hexagonal CaCdGe (space group P6̄2m) / HSE06 + spin-orbit coupling / undoped Seebeck coefficient α at 300 K (scattering rate ∝ DOS): -4 μV/K / undoped Seebeck coefficient α at 600 K (scattering rate ∝ DOS): 2 μV/K / undoped Seebeck coefficient α at 900 K (scattering rate ∝ DOS): 4 μV/K